Relaxed structures from a DFT study of these cases:
- bulk polar (Pca21) Hf0.5Zr0.5O2; ordered alloy, stress-free
- bulk rock-salt TiN; stress-free
- a shorted capacitor of polar (Pca21) Hf0.5Zr0.5O2 (001) between Ti-ended TiN(111) electrodes; 8 cation planes thick, ordered alloy, rock-salt TiN strained to fit the film, abrupt single-domain model

They can include metastable forms, forms that only their symmetry keeps from distorting, and reference structures, such as a clean host or a free molecule. Many lattices were held, and may come from another functional. Learned potentials proposed many of the starting structures, and made any amorphous part.

A periodic stack of film and electrode (1 H, 24 Hf, 30 N, 96 O, 40 Ti and 24 Zr atoms), relaxed in r2SCAN+rVV10 with its third lattice vector free:
215
Lattice="5.2453 0 0 0.0046 15.1053 0 0.8639 -7.7817 29.9493" pbc="T T T"
Zr 2.63 12.469 0.024
O 0.846 1.412 0.732
O 3.505 5.881 0.695
O 3.472 0.771 0.816
O 0.891 6.459 0.763
O 3.545 10.899 0.84
O 0.899 11.425 0.754
O 4.096 3.419 1.016
O 1.46 3.837 1.047
O 4.129 8.469 1.124
O 1.49 13.863 1.068
O 1.486 8.851 1.203
O 4.163 13.53 1.167
Zr 2.822 -0.236 2.45
Hf 0.194 2.454 2.373
Zr 2.812 4.831 2.355
Hf 0.251 7.494 2.446
Hf 0.222 12.479 2.419
Zr 2.854 9.821 2.482
O 1.908 1.42 3.21
O 4.581 5.838 3.189
O 1.952 6.463 3.239
O 1.977 11.507 3.221
O 4.555 0.834 3.263
O 4.608 10.861 3.289
O 3.854 3.47 3.623
O 1.223 3.79 3.65
O 3.91 8.466 3.721
O 1.266 8.838 3.749
O 3.88 13.515 3.717
O 1.224 13.85 3.681
Hf 5.128 -0.235 4.942
Zr 2.536 2.417 4.915
Hf 5.142 4.821 4.899
Zr 2.521 7.464 5.002
Hf 5.144 9.808 5.01
Zr 2.53 12.482 4.976
O 3.387 0.735 5.717
O 3.407 5.782 5.712
O 0.763 6.457 5.745
O 0.782 1.402 5.764
O 3.4 10.814 5.758
O 0.773 11.478 5.768
O 1.457 -1.248 6.241
O 4.151 3.438 6.185
O 1.507 3.805 6.206
O 4.119 -1.603 6.275
O 4.105 8.452 6.281
O 1.465 8.829 6.284
Hf 0.307 2.578 7.447
Zr 2.807 -0.292 7.48
Zr 2.9 4.796 7.505
Hf 0.25 7.474 7.528
Hf 5.466 12.461 7.523
Zr 2.856 9.812 7.552
H 5.43 0.141 7.87
O 4.718 0.726 8.182
O 2.036 1.446 8.202
O 2.01 6.495 8.232
O 1.996 11.545 8.246
O 4.64 5.773 8.257
O 4.61 10.817 8.303
O 3.977 3.357 8.735
O 3.887 -1.576 8.828
O 1.205 -1.196 8.773
O 1.341 3.838 8.763
O 3.933 8.439 8.815
O 1.284 8.84 8.82
Hf 5.161 4.759 10.042
Zr 2.531 2.381 10.058
Zr 2.532 7.448 10.074
Hf 5.141 9.773 10.092
Zr 2.515 12.478 10.088
Hf 5.116 -0.346 10.197
O 0.74 1.407 10.717
O 3.412 0.702 10.773
O 3.413 5.745 10.752
O 0.789 6.428 10.822
O 3.389 10.774 10.794
O 0.76 11.474 10.776
O 1.417 -1.266 11.345
O 4.093 3.394 11.255
O 1.446 3.776 11.293
O 4.053 -1.679 11.407
O 4.109 8.403 11.363
O 1.462 8.808 11.361
Hf 5.468 2.427 12.534
Hf 5.48 -2.675 12.618
Zr 2.864 4.748 12.569
Hf 5.528 7.449 12.628
Zr 2.891 9.768 12.635
Zr 2.822 -0.326 12.748
O 1.951 1.461 13.135
O 4.627 5.762 13.347
O 2 11.47 13.332
O 4.565 0.789 13.435
O 1.996 6.429 13.381
O 4.654 10.715 13.356
O 3.968 3.376 13.745
O 1.198 -1.278 13.849
O 1.34 3.749 13.832
O 3.993 -1.814 13.909
O 4.012 8.355 13.918
O 1.382 8.825 13.919
Zr 2.565 2.21 14.993
Zr 2.44 -2.535 15.139
Hf 5.186 4.687 15.07
Hf 4.834 -0.313 15.177
Zr 2.532 7.443 15.208
Hf 5.139 9.711 15.17
O 3.826 -4.015 16.026
O 0.993 1.078 15.958
O 1.177 -3.993 16.084
O 3.884 3.554 16.143
O 1.258 5.993 16.084
O 3.896 6.074 16.098
O 0.983 -1.514 16.333
O 1.281 3.473 16.35
O 3.888 8.577 16.436
O 3.753 1.094 16.463
O 1.215 8.576 16.458
O 3.705 -1.541 16.586
Zr 2.232 -0.119 17.261
Hf 5.109 -2.962 17.437
Hf 5.222 7.145 17.402
Hf 5.116 2.466 17.458
Zr 2.583 4.8 17.455
Zr 2.575 9.89 17.564
O 0.778 -4.553 18.678
O 3.428 -3.308 18.69
O 0.864 1.101 18.683
O 3.397 2.788 18.677
O 0.747 -1.729 18.864
O 3.339 -0.225 18.957
Ti 4.247 4.331 19.934
Ti 4.264 -4.767 20.014
Ti 1.698 2.818 19.994
Ti 1.6 5.884 19.985
Ti 1.651 -3.239 20.087
Ti 4.217 -1.736 20.128
Ti 4.206 1.292 20.088
Ti 4.197 7.35 20.063
Ti 1.553 8.917 20.055
Ti 1.576 -0.228 20.154
N 5.139 2.809 21.124
N 2.499 4.333 21.124
N 5.105 5.847 21.093
N 2.443 7.377 21.105
N 2.494 -4.739 21.195
N 5.122 -3.233 21.188
N 2.473 -1.724 21.236
N 5.079 -0.219 21.224
N 2.483 1.301 21.19
N 5.074 8.861 21.168
Ti 3.368 2.827 22.33
Ti 0.718 4.334 22.287
Ti 3.354 5.836 22.292
Ti 0.734 7.347 22.33
Ti 3.337 8.858 22.346
Ti 0.705 -4.729 22.382
Ti 3.364 -3.23 22.396
Ti 0.749 -1.722 22.414
Ti 3.373 -0.206 22.394
Ti 0.753 1.304 22.367
N 4.243 4.331 23.541
N 4.226 -4.74 23.616
N 1.611 -3.235 23.628
N 4.235 -1.722 23.633
N 1.607 -0.201 23.634
N 4.237 1.307 23.599
N 1.623 2.815 23.567
N 1.602 5.843 23.553
N 4.216 7.355 23.573
N 1.597 8.865 23.59
Ti 5.109 -6.248 24.827
Ti 5.103 2.807 24.817
Ti 2.481 4.349 24.766
Ti 5.076 5.846 24.779
Ti 2.473 7.351 24.812
Ti 2.49 -4.74 24.854
Ti 5.098 -3.234 24.883
Ti 2.484 -1.71 24.879
Ti 5.109 -0.203 24.883
Ti 2.499 1.295 24.85
N 0.771 4.333 25.944
N 3.328 -6.249 26.031
N 0.757 -4.734 26.045
N 3.384 2.828 25.973
N 3.345 5.832 25.963
N 5.942 7.357 26.016
N 3.374 -3.248 26.097
N 5.97 -1.703 26.075
N 3.356 -0.203 26.06
N 5.972 1.301 26.058
Ti 4.282 4.33 27.032
Ti 1.628 -3.206 27.137
Ti 1.655 2.824 27.069
Ti 1.61 5.855 27.064
Ti 4.141 7.336 27.129
Ti 1.536 -6.228 27.18
Ti 4.271 -4.794 27.155
Ti 4.236 -1.73 27.177
Ti 1.632 -0.2 27.215
Ti 4.184 1.324 27.214
O 2.551 4.362 28.228
O 5.17 2.934 28.281
O 5.08 -6.412 28.433
O 4.991 5.837 28.448
O 2.323 7.293 28.41
O 2.348 1.383 28.515
Zr 3.431 -5.395 29.836
Hf 5.968 7.202 29.828
Hf 6.044 -2.887 29.894
Zr 3.412 -0.308 29.852
Hf 6.055 2.02 29.901
